{"formula": "Sc2Co7NiAl2", "sg": "Cmm2", "case": "close pair", "xc": "optPBE-vdW", "remark": "doubtful: it includes the strain energy of another functional's geometry", "interaction energy of the pair (negative for attraction) [eV]": -0.033}
{"formula": "orthorhombic YbBr₂", "sg": "#58", "xc": "r2SCAN", "remark": "doubtful: two programs disagree under PBEsol; 4f levels left out", "computed smallest direct gap [eV]": 5.394}
{"formula": "rhombohedral Pd₂Te₃", "sg": "#166", "case": "neutral Pd interstitial, 35-atom cell", "xc": "LDA", "density of states within about 0.4 eV of the Fermi level [states/eV per atom]": 0.548}
{"formula": "orthorhombic Y₃As₂PO₁₂", "sg": "#21", "xc": "MACE-MPA-0 (machine-learned potential)", "formation energy [eV/atom]": -2.55}
{"formula": "tetragonal ordered CoGa₀.₇₅Al₀.₂₅", "sg": "#123", "xc": "r2SCAN", "volume [Å³/atom]": 11.4}
{"formula": "trigonal ordered Zr₀.₇₅Ti₀.₂₅Sb₀.₅As₀.₅", "sg": "#156", "case": "Y incorporated on the Zr sublattice (site 2 of 3), 1 in 12", "xc": "r2SCAN+SOC", "density of states within about 0.4 eV of the Fermi level [states/eV per atom]": 0.400}
{"formula": "tetragonal In₆Rh", "sg": "#123", "xc": "PBEsol", "density of states within about 0.4 eV of the Fermi level [states/eV per atom]": 0.468}
{"formula": "tetragonal AlTi", "sg": "#141", "case": "(001) slab, 6.6 Å film", "xc": "PBEsol", "density of states within about 0.2 eV of the Fermi level [states/eV per atom]": 1.019}
{"formula": "orthorhombic WSSe", "sg": "#62", "case": "neutral W monovacancy, 24-atom cell, from the pure elements", "xc": "vdW-DF2", "remark": "doubtful: it includes the strain energy of another functional's geometry", "formation energy [eV]": 3.66}
{"formula": "tetragonal CrMoW", "sg": "#129", "xc": "HSE12s+SOC", "computed band gap [eV]": 0.00}
{"formula": "monoclinic ZnLiNaSe₂", "sg": "#12", "case": "(110) slab, 15.2 Å film", "xc": "HSE06", "computed smallest direct gap [eV]": 2.774}
{"formula": "Sn3Se4", "sg": "C2/m", "xc": "PBEsol", "density of states within about 0.2 eV of the Fermi level [states/eV per atom]": 0.387}
{"formula": "PbCd3Se4", "sg": "I-42m", "xc": "PBEsol", "formation energy [eV/atom]": -0.47}
{"formula": "triclinic VWS₂Se₂", "sg": "#1", "case": "neutral Se monovacancy (site 2 of 4), 24-atom cell, from the pure elements", "xc": "LDA", "remark": "doubtful: it includes the strain energy of another functional's geometry", "formation energy [eV]": 2.83}
{"formula": "YScRhPt", "sg": "P4mm", "case": "(110) surface, 9.4 Å film", "xc": "r2SCAN", "surface energy [J/m2]": 1.28}
{"formula": "tetragonal Au₂Pd₅V", "sg": "#139", "case": "neutral Pd-on-vanadium antisite defect, 32-atom cell", "xc": "HSE06", "remark": "doubtful: a missing or small moment may come from starting with too little spin, or none", "density of states within about 0.4 eV of the Fermi level [states/eV per atom]": 0.453}
{"formula": "tetragonal CuRhMg₄", "sg": "#97", "xc": "WC", "density of states within about 0.2 eV of the Fermi level [states/eV per atom]": 0.236}
{"formula": "rhombohedral Sn₄Ti₆Y", "sg": "#166", "xc": "PET-OMat-S (machine-learned potential)", "formation energy [eV/atom]": -0.45}
{"formula": "tetragonal GaRuMg", "sg": "#107", "case": "(110) slab, 13.5 Å film", "xc": "PBEsol", "density of states within about 0.2 eV of the Fermi level [states/eV per atom]": 0.601}
{"formula": "Pt6Ni5P", "sg": "Immm", "case": "(001) surface, 17.2 Å film", "xc": "HSE12s", "remark": "doubtful: the run may have ended in a false, metastable or unconverged electronic or spin state", "density of states within about 0.2 eV of the Fermi level [states/eV per atom]": 0.272, "spin polarisation near the Fermi level [%]": -8.27, "largest spin moment on one atom [μB]": 1.682}
{"formula": "InGaSe2", "sg": "P3m1", "case": "sheet, 2 layers", "xc": "vdW-DF-cx", "cleavage energy [J/m2]": 0.25}
{"formula": "orthorhombic BiSb₃Te₆", "sg": "#44", "case": "(100) slab, 8.7 Å film", "xc": "PBEsol", "work function [eV]": 4.37}
{"formula": "trigonal Ce₂O₂S", "sg": "#164", "case": "(112̄0) slab, 3.9 Å film", "xc": "PBEsol", "surface energy [J/m2]": 1.03}
{"formula": "monoclinic Pt₃VS₃Se₅", "sg": "#8", "case": "free-standing 2D crystal, 2 layers", "xc": "HSE06+D3(BJ)", "remark": "doubtful: this k-mesh is coarse for a metal", "electron affinity [eV]": 5.15}